First-principles data

gaseous RhBr(CO)⁺, doublet, cation of: bromo(carbonyl)rhodium by PBE0-D3(BJ)//ωB97X-D3(BJ) → electronic spin-state splitting E_quartet − E_doublet 0.30 eV
gaseous RhH2Cl⁺, doublet, rearranged, cation of: chlorodihydridorhodium by B2GP-PLYP-D3(BJ)//ωB97X-D3(BJ) (remark: a ground state's spin is unsure; spin-contaminated) → electronic spin-state splitting E_quartet − E_doublet -0.05 eV
gaseous RuF3(OH)⁺, doublet, cation of: trifluoro(hydroxo)ruthenium by ωB97M-V//ωB97X-D3(BJ) → electronic spin-state splitting E_quartet − E_doublet 0.38 eV
gaseous MoOClI⁻, doublet, anion of: chloroiodooxomolybdenum by r2SCAN-D4//ωB97X-D3(BJ) → electronic spin-state splitting E_quartet − E_doublet 0.06 eV